Sn2Si4GeC (space group Pm), at 1.5 GPa; AM05; DOS near EF (about ±0.2 eV) 0.115 states/eV per atom